DFT results

OsBeSi (Pnma) / r2SCAN meta-GGA / bulk modulus: 247 GPa
LuCu (Cmcm), (111) face / r2SCAN meta-GGA / surface energy: 1.27 J/m2
CaLa3Sb4S12 (P1), (101) surface / r2SCAN meta-GGA / surface energy: 0.38 J/m2
Ta11WB6 (Cm) / r2SCAN meta-GGA / shear modulus: 186 GPa / Young's modulus: 451 GPa
HfTi2O6 (I4_1/amd), ion: O, by: vacancy, directions: 1 / r²SCAN+rVV10 (on a learned potential's structures, which DFT didn't relax again where its forces were small, with any size correction from that potential's own relaxations) / migration barrier for O by vacancies along the easiest path: 0.40 eV
PbSn3(SO4)4F8 (P1) / r²SCAN+rVV10 / net moment: 0.00 μB/atom
Ni6TiO8 (Cmcm), (001) surface / r2SCAN meta-GGA / surface energy: 1.07 J/m2
PbTi2O6 (P-31m) / HSEsol / calculated band gap: 2.62 eV
tetracalcium aluminoferrite (Pmc2_1) / r²SCAN+U / net moment: 0.00 μB/atom
LiIn5Se8 (P4_332), neutral indium monovacancy (VIn) / r²SCAN+rVV10 / change of the net moment by a vacancy: 1 μB
BaHfSi3O9 (P321) / r2SCAN meta-GGA / shear modulus: 43 GPa / Young's modulus: 108 GPa
Cr2Al3SiC (Fd-3m) / GGA-PBEsol / shear modulus: 32 GPa / Young's modulus: 89 GPa